Crystal & System & Method & Harmonic mean of the directional hole effective masses [m₀] & Strain energy E$_{s}$ [meV/atom] & avg. in-plane σ$_{2D}$ (tension > 0) [N/m] \\
\hline
HfSn2S6 & sheet, +1.2% biaxial strain in its plane & DFT-PBEsol & 0.371 & 2.895 & 1.012 \\